DFT results

unmodified rhodium (111), ordered monolayer of the thiol C7H8S (R-SH → RS* + ½ H2, R = benzyl), 4.6 molecules per nm², 2 per cell / rev-vdW-DF2 / mean number of bonds to the surface 3 per molecule / mean bond length from the molecule's S to the surface's Rh 2.50 Å
amorphous indium gallium zinc oxide with an atomic ratio of In:Ga:Zn = 3:2:1, O atom (bonded to 2 In and 1 Ga; 3.81 Å from the defect) at an O vacancy holding one H (charge -1; as H on metal; the missing O was bonded to 2 In, 1 Ga and 1 Zn; nearest metals Ga at 2.1 Å, In at 2.1 Å, Zn at 2.5 Å, In at 2.5 Å and In at 3.6 Å) / DFT-r2SCAN (remark: such values missed their lab check; a learned potential made the glass; metals trap two of the electrons, and in HSE06 such forms are almost never as stable as charge +1; includes a lasting rearrangement of the glass) / quadrupole coupling C_Q of ¹⁷O 5.49 MHz / field-gradient asymmetry η 0.43
amorphous-state HfF4, ligand transfer F* + SiHCl(CH3)2 → H* + SiFCl(CH3)2, which hands H to a top Hf atom (originally bonded to 6 F), 1.39 nm² cell / RPBE//r²SCAN+rVV10 (remark: r2SCAN+rVV10 missed its lab check on barriers; one site of one small amorphous model) / activation barrier (from the adsorbed state) 1.16 eV / transition-state energy (relative to the separated reactants) 1.33 eV / reverse barrier (from the adsorbed products) 0.14 eV / overall barrier (largest rise from any state to a later one, desorption included) 1.33 eV
a-InGaZnO4 with 6.9 surface OH sites per nm², band of the bend of OH bonded to Al and In (mixed with the bend of OH bonded to two Zn; the lower in wavenumber of 2 such; one mode per cell) at the reacting site before the step O-AlCl2* + H2O → O-AlCl(OH)* + HCl (earlier: AlCl3 monomer binds at O-H and loses Cl as HCl), 1.2 nm² cell / DFT-PBEsol (remark: not checked against measurements; one small patch, and a learned potential made the glass; rough, from few k-points) / infrared intensity (per cell, summed over both in-plane directions) 42 km/mol
bare Si(100), with buckled dimers (p(2×2)), C atom (bonded to H and 2 C, and to Si of the surface; one of 2 alike) of intact adsorbed phenol, coverage 0.85 per nm² / HSE06 ΔSCF on r²SCAN+rVV10 geometries / core-level C 1s binding energy (from the vacuum level of the adsorbate-free surface, calibrated to one measured line) 289.39 eV
organosilica glass (SiCOH) with equimolar CH3 and Si (model composition Si22C22O33H66), reaction Si-CH3 + H2S → Si-SH + CH4 of one molecule with one Si-CH3 bond, at one 1.85 Å bond picked for a low product, with the attacked Si bonded to 2 O and 2 C, and the leaving C to 3 H and 1 Si at angles of 111°, 111° and 112° to the bond / r²SCAN+rVV10 (remark: the glass is a bond-switching model) / zero-point correction to the energy of the molecule beside the bond before it reacts (relative to the free gas and the empty glass) 0.08 eV / zero-point correction to the transition-state energy (relative to the free gas and the empty glass) 0.00 eV / zero-point correction to the reaction energy (from the free gas and the empty glass, with the by-product removed to the gas) 0.08 eV
(101) surface of α-cristobalite SiO2 with 4.9 Q³ silanols/nm², band of the antisymmetric C-H stretch of CH3 bonded to C (4 modes per cell) at the reacting site after the step O-SiMe3* + SiH2(NEt2)2 → O-SiH2(NEt2)* + SiMe3(NEt2) (earlier: SiMe3(NMe2) binds at O-H and loses NMe2 as HNMe2), 1.6 nm² cell / rev-vdW-DF2 (remark: the product may have lower forms) / mean length of the stretching bonds 1.102 Å
amorphous indium gallium zinc oxide with an atomic ratio of In:Ga:Zn = 5:1:6, In atom (neighbours O at 2.13, 2.14, 2.16, 2.19, 2.31 and 2.35 Å; nearest metal Zn at 3.00 Å; 5.01 Å from the defect) at an O vacancy holding one H (charge 0; as H on metal; the missing O was bonded to 2 In and 2 Zn; nearest metals In at 1.7 Å, In at 2.1 Å, Zn at 2.5 Å, Zn at 2.7 Å and Zn at 2.9 Å) / LAK on r²SCAN geometries (remark: a learned potential made the glass; it may ionize in a larger cell; this form is never the stable one in HSE06) / net s spin on the atom (in its PAW sphere) 0.001 electrons / net p spin on the atom (in its PAW sphere) 0.001 electrons / net d spin on the atom (in its PAW sphere) 0.000 electrons
BHI2/Mo(111) adsorption system / detailed balance with unit sticking on optB88-vdW//rev-vdW-DF2 (remark: the same calculation in rev-vdW-DF2 missed its lab check on binding energies; some starts fell apart, so it may be short-lived) / log10 of the desorption rate constant in s⁻¹ (200 °C) 4.0 / log10 of the desorption rate constant in s⁻¹ (300 °C) 6.1 / log10 of the desorption rate constant in s⁻¹ (400 °C) 7.5
amorphous Si3N4 with 4.3 NH2 and 4.3 NH per nm², gain peak (mostly the antisymmetric deformation of CH3 bonded to N) in the infrared difference spectrum (after less before, reacting groups only, field normal to the surface, 20 cm-1 line width) of the step N-H* + Hf(NMe2)4 → N-Hf(NMe2)3* + HNMe2, 1.2 nm² cell / r²SCAN+rVV10 (remark: not checked against measurements; one small patch, and a learned potential made the glass; the product may have lower forms) / infrared intensity gained (per cell, as that of one line of the same height) 7.5 km/mol
hydroxylated anatase TiO2(001) surface (4.7 terminal OH/nm²), surface Ti atom (bonded to 6 O; 1.5 Å below the adsorbate-free surface's top heavy atom) beside intact adsorbed MoO2Cl2, coverage 0.78 per nm² / r²SCAN on r²SCAN+rVV10 geometries (remark: the real surface's full reconstruction is left out) / Bader charge of Ti (ground state) 2.34 e / Bader charge of Ti (with the core hole, counting its charge) 2.14 e
amorphous indium gallium zinc oxide with an atomic ratio of In:Ga:Zn = 3:1:1, O atom (bonded to 3 In and 1 Zn; 2.80 Å from the defect) at an O vacancy holding one H (charge -1; as H on metal; the missing O was bonded to 4 In; nearest metals In at 2.1 Å, In at 2.1 Å, In at 2.5 Å, In at 2.6 Å and In at 2.8 Å) / DFT-r2SCAN (remark: not checked against measurements; a learned potential made the glass; it may ionize in a larger cell; metals trap two of the electrons, and in HSE06 such forms are almost never as stable as charge +1; without the cell's charged background, about 0.2 eV higher per unit of positive charge; with the core hole its sign may differ) / initial-state O 1s binding-energy shift (relative to its element's mean in the defect-free film) -0.28 eV / initial-state O 1s binding-energy shift (relative to the same atom without the defect) -0.13 eV
a single Ag adatom on Al(111) under 3% of biaxial compression / transition-state theory on r²SCAN+rVV10 (remark: not checked against measurements; only a scale, as the barrier is under 3 kT) / rate per path of hopping in the easiest direction (25 °C) 8.8e+10 s⁻¹ / rate per path of hopping in the easiest direction (100 °C) 1.5e+11 s⁻¹ / rate per path of hopping in the easiest direction (250 °C) 2.8e+11 s⁻¹ / rate per path of hopping in the easiest direction (400 °C) 3.9e+11 s⁻¹
gas-phase protolysis NbH3Cp2 + HI → NbH2Cp2I + H2 / PW6B95-D3(BJ)//ωB97X-D3(BJ) (remark: the same calculation in ωB97M-V missed its lab check on activation energies) / activation enthalpy at 298 K (from separated reactants, singlet path) 28.4 kJ/mol
amorphous In-Ga-O with In:Ga = 3:1, In atom (neighbours O at 2.08, 2.09, 2.11, 2.19 and 2.26 Å; nearest metal In at 3.16 Å; 2.41 Å from the defect) at interstitial H (charge +1; as a hydroxyl; nearest metals In at 2.4 Å, In at 2.4 Å, In at 2.8 Å, In at 2.9 Å and In at 2.9 Å) / LAK ΔSCF on r²SCAN geometries (remark: not checked against measurements; a learned potential made the glass; without the cell's charged background, about 0.2 eV higher per unit of positive charge) / core-level In 3d binding-energy shift (relative to its element's mean in the defect-free film) 0.28 eV
an N vacancy near the interface of Si3N4 on the polar faces of GaN, 1.4 Å into the GaN from interface 1, the Ga face, (0001), of GaN against Si3N4 / DFT-HSE06 (remark: one site in one model; this method missed its lab check) / transition level above valence band of GaN (+3/+1) 0.44 eV / transition level above valence band of GaN (+1/0) 3.02 eV
tetragonal rutile SnO2, Cu_i, charge +2, 1 unpaired electron, no free-carrier scattering, 1e20 defects/cm³, averaged over directions / HSE06 (partly with r²SCAN force constants) + T-matrix and Boltzmann transport (remark: the same calculation in r2SCAN missed its lab check on dopants that give free carriers; the defect's scattering is probably a little low; leaves out scattering by the defect's spin or reorientation) / lattice thermal conductivity at 300 K (with only the defect's force-constant change, as if it had no mass) 30.7 W/(m K)
amorphous indium gallium zinc oxide with an atomic ratio of In:Ga:Zn = 3:1:2, O atom (bonded to 3 In and 1 Zn; 2.89 Å from the defect) at an O vacancy (charge 0; the missing O was bonded to 3 In and 1 Ga; nearest metals In at 1.5 Å, Ga at 1.8 Å, In at 2.3 Å, In at 2.4 Å and Zn at 3.0 Å) / LAK on r²SCAN geometries (remark: such values missed their lab check; a learned potential made the glass; it may ionize in a larger cell) / quadrupole coupling C_Q of ¹⁷O -3.17 MHz
amorphous Ga-Zn oxide (Ga:Zn = 5:1), O atom (bonded to 3 Ga; 2.92 Å from the defect) at an O vacancy holding one H (charge +1; as H on metal; the missing O was bonded to 2 Ga and 1 Zn; nearest metals Ga at 1.6 Å, Zn at 2.3 Å, Ga at 2.8 Å, Ga at 2.8 Å and Ga at 3.2 Å) / DFT-r2SCAN (remark: not checked against measurements; a learned potential made the glass; without the cell's charged background, about 0.2 eV higher per unit of positive charge; with the core hole its sign may differ) / initial-state O 1s binding-energy shift (relative to its element's mean in the defect-free film) 0.63 eV / initial-state O 1s binding-energy shift (relative to the same atom without the defect) 0.12 eV
InN in the P63mc structure containing 4.5×10²⁰ tellurium impurities per cubic centimeter on 1.39% of the nitrogen lattice positions, periodic array of neutral dopants, at the undoped r2SCAN lattice, no spin-orbit coupling / TASK on r²SCAN geometries (remark: the same calculation in HSE06 missed its lab check) / rise of the absorption edge (undoped host with as many electrons in rigid bands) 1.279 eV / optical effective mass (undoped host with as many electrons in rigid bands) 0.308 m_e / unscreened plasma energy (undoped host with as many electrons in rigid bands) 1.41 eV
amorphous Ga-Zn-O with Ga:Zn = 2:1, metal atom (of those within 4 Å) whose 1s level changes most at an O vacancy (charge +2) / HSE06 ΔSCF on r²SCAN geometries (remark: not checked against measurements; a learned potential made the glass; without the cell's charged background, about 0.2 eV higher per unit of positive charge; some sites include a lasting rearrangement of the glass) / core-level Ga 2p binding-energy shift (relative to its element's mean in the defect-free film, mean over 22 sites where that is Ga) 0.61 eV / core-level Ga 2p binding-energy shift (relative to its element's mean in the defect-free film, lowest of 22 sites where that is Ga) -0.18 eV / core-level Ga 2p binding-energy shift (relative to its element's mean in the defect-free film, highest of 22 sites where that is Ga) 1.23 eV / core-level Zn 2p binding-energy shift (relative to its element's mean in the defect-free film, mean over 12 sites where that is Zn) 0.51 eV / core-level Zn 2p binding-energy shift (relative to its element's mean in the defect-free film, lowest of 12 sites where that is Zn) -0.46 eV / core-level Zn 2p binding-energy shift (relative to its element's mean in the defect-free film, highest of 12 sites where that is Zn) 1.14 eV
non-crystalline SiOCN with 11 atom % H (represented by Si40O40N18C10H14), reaction Si-C + H2S → Si-SH + H-C of one molecule with one Si-C bond, at the bond with the lowest transition state found / PBE0-D3(BJ) on r²SCAN+rVV10 geometries (remark: barely checked against measurements; the glass is a bond-switching model; probably about 0.2 eV too low, to judge by coupled cluster on molecules) / activation barrier (from the molecule's lowest state beside the bond) 1.09 eV
the aqueous cleavage of the Ge-Ge bond of GeH(GeH3)(OH)-GeH3 (a cluster model of germanium) by water (helped by H3PO4), 3 further explicit waters, etchant at 1 mol/L, direct path with no adduct / ωB97M-V/C-PCM//B3LYP-D4 (remark: this method missed its lab check; ωB97M-V's barriers for Ge and SiGe are far above those from measured etch rates) / Gibbs energy barrier at 25 °C (largest rise from the reactants or any minimum reached first) 165.6 kJ/mol / log10 of the Eyring rate per bond in s⁻¹ (25 °C, 1 mol/L of etchant) -16.2
AlI4* → AlI3* + I* step on the (001) face of Al/Cu-terminated η2-CuAl, indexed with b < c < a / r²SCAN+rVV10//rev-vdW-DF2 (remark: this method puts whole depositions too far uphill) / reaction energy (each species adsorbed separately) -0.15 eV
H3O⁺-assisted cleavage of the Si–Ge bond by HF in water for the SiH3-GeH3 cluster model of SiGe, 3 further explicit waters, etchant at 1 mol/L, its parts already together, direct path with no adduct / PBE0-D3(BJ)/SMD//B3LYP-D4 (remark: this method missed its lab check; the change with temperature is unreliable; ωB97M-V's barriers for Ge and SiGe are far above those from measured etch rates) / log10 of the Eyring rate per bond in s⁻¹ (80 °C, 1 mol/L of preassociated etchant) -6.4
B on Si's site with added H near the interface of pseudomorphic Si0.75Ge0.25 on Si(001), 0.7 Å into the Si0.75Ge0.25 from interface 1 / DFT-r2SCAN (remark: one site in one model; not checked against measurements) / passivation reaction energy (negative if exothermic) exchanging atoms with H2 molecules (Fermi level at mid-gap of Si0.75Ge0.25) 0.70 eV
the gas-phase abstraction Cu(Me-amd) + Cl → Cu(CH3NC(CH3)NCH2) + HCl, Me-amd: N,N'-dimethylacetamidinate / transition-state theory with Eckart tunneling on PBE0-D3(BJ)//ωB97X-D3(BJ) (remark: not checked against measurements; in ωB97M-V at 300 °C it's limited by collisions, so only an upper bound; overstated, as the saddle lies below the reactants; the pair may be trapped as a complex) / log10 of the rate constant in cm³ molecule⁻¹ s⁻¹ (100 °C, high-pressure limit) -9.4 / log10 of the rate constant in cm³ molecule⁻¹ s⁻¹ (200 °C, high-pressure limit) -9.3 / log10 of the rate constant in cm³ molecule⁻¹ s⁻¹ (300 °C, high-pressure limit) -9.3 / log10 of the rate constant in cm³ molecule⁻¹ s⁻¹ (400 °C, high-pressure limit) -9.3
Sn-doped polar orthorhombic HfO2 (Pca2₁) with Sn on 6.25% of cation sites, (001) film at +2% biaxial strain, one quasi-random Hf30Sn2O64 cell, uniform polarization reversal with oxygen crossing the cation planes, through Pbcm / DFT-PBEsol (remark: not checked against measurements) / switching barrier 174.7 meV per formula unit / energy of the reversed state relative to the start, with the dopants left in place 0.3 meV per formula unit / spontaneous polarization (half the charge switched along c) 73.4 μC/cm²
BAs (F-43m) with Cd on 3.12% of the B sites (1.1×10²¹ cm⁻³), periodic array of neutral dopants, at the undoped r2SCAN lattice, no spin-orbit coupling / TASK on r²SCAN geometries (remark: not checked against measurements) / shift on doping of the lowest level into which the valence band edge splits -0.950 eV / spectral weight of the lowest level into which the valence band edge splits 23 % / shift on doping of the second-lowest level into which the valence band edge splits 0.368 eV / spectral weight of the second-lowest level into which the valence band edge splits 73 %
reaction Ru(acac)2(CO)2* → Ru(acac)2(CO)* + CO* on Ru(10-11), acac: acetylacetonate / rev-vdW-DF2 / Ru-C distance in the transition state (breaking bond) 2.79 Å / magnitude of the transition state's imaginary frequency (rigid slab) 83 cm-1 / net Bader charge on the adsorbate in the transition state -1.77 e / zero-point correction to the forward barrier 0.02 eV
tetragonal BaTiO3 in P4mm, Rh on Ba's site, with the pure elements as reservoirs / r²SCAN with HSE06 band edges (remark: the perfect host is probably unstable at 0 K; not checked against measurements) / formation energy with Fermi level in mid gap 7.19 eV / most stable charge with Fermi level in mid gap 1 e
reaction in which Cl2 in water oxidizes the gallium–phosphorus bond of the GaP model cluster Ga(OH)2(H2O)-PH2, 3 further explicit waters, etchant at 1 mol/L, multistep oxidation / ωB97M-V/C-PCM//B3LYP-D4 (remark: this method missed its lab check; rough, as its top isn't a saddle; the metal has fewer neighbors than in many solids, so may react far more easily than its film; the metal may hold too few waters; ωB97M-V's barriers on metals are below measured ones) / Gibbs energy barrier at 25 °C (largest rise from the reactants or any minimum reached first) 1.1 kJ/mol / log10 of the Eyring rate per bond in s⁻¹ (25 °C, 1 mol/L of etchant) 12.6